[DFT (PBEsol)] CoCuAl₂ intermetallic [P4/mmm], (110) surface, 6.1 Å film: surface energy per unit area = 1.78 J m⁻²
[Stillinger-Weber (force field)] cadmium zinc selenide (CdZnSe₂) [R3m], (112̄0) surface, 8.3 Å film: surface energy per unit area = 0.83 J m⁻²
[DFT (r2SCAN)] Zr2SnSiO8 [I-4m2], (100) surface, 10.2 Å film (remark: doubtful: it includes the strain energy of another functional's geometry): surface energy per unit area = 0.81 J m⁻²
[DFT (PBE)] B2 iron monoaluminide, (110) surface, 8.2 Å film: surface energy per unit area = 1.89 J m⁻²
[DFT (PBE)] titanium aluminide [C2/m], (010) surface, 10.2 Å film (remark: doubtful: it includes the strain energy of another functional's geometry): surface energy per unit area = 1.95 J m⁻²
[PW91] BeNi₃Al₂ intermetallic [Cmmm], (010) surface, 18.0 Å film (remark: doubtful: it includes the strain energy of another functional's geometry): surface energy per unit area = 1.57 J m⁻²
[DFT (PBE)] WMo₄ intermetallic [Fmmm], (010) surface, 6.7 Å film (remark: doubtful: it includes the strain energy of another functional's geometry): surface energy per unit area = 3.04 J m⁻²
[DFT (PBE)] mercury [P6/mmm], (112̄0) surface, 14.0 Å film: surface energy per unit area = 0.10 J m⁻²
[PET-OMAD-S (machine-learned potential)] Si₂CGe [P3m1], (112̄0) surface, 8.6 Å film: surface energy per unit area = 0.43 J m⁻²
[PET-OMat-S (machine-learned potential)] hexagonal cesium magnesium chloride, (112̄0) surface, 11.2 Å film: surface energy per unit area = 0.14 J m⁻²
[DFT (r2SCAN)] PbFCl [P6₃/mmc], (112̄0) surface, 6.4 Å film: surface energy per unit area = 0.41 J m⁻²
[DFT (LDA)] rhenium germanide (ReGe₂) [C2/m], (100) surface, 12.0 Å film (remark: doubtful: it includes the strain energy of another functional's geometry): surface energy per unit area = 1.87 J m⁻²
[PW91] orthorhombic indium monosulfide, (010) surface, 21.4 Å film (remark: doubtful: it includes the strain energy of another functional's geometry): surface energy per unit area = 0.62 J m⁻²
[MACE-MPA-0+D3(BJ) (machine-learned potential)] titanium nickel germanide (TiNiGe) [Pnma], (100) surface, 12.3 Å film: surface energy per unit area = 2.97 J m⁻²
[DFT (PBEsol)] SnGeO₄ [Cmmm], (100) surface, 9.7 Å film: surface energy per unit area = 1.24 J m⁻²
[DFT (r2SCAN)] Ta₃Ge₄Si₂ [C2], (001) surface, 13.4 Å film (remark: doubtful: it includes the strain energy of another functional's geometry): surface energy per unit area = 2.14 J m⁻²